- MgLaRh4 [F-43m, #216], neutral rhodium-on-lanthanum antisite defect (RhLa), 24 atoms per supercell: HSE06 density of electronic states g(E) within roughly 0.4 eV on either side of the Fermi level 0.571 states/eV per atom
- Mg3ZrCu4 [R-3m, #166], titanium atom occupying a zirconium lattice site (TiZr), substitution level 1/4: BEEF-vdW density of electronic states g(E) within roughly 0.4 eV on either side of the Fermi level 0.471 states/eV per atom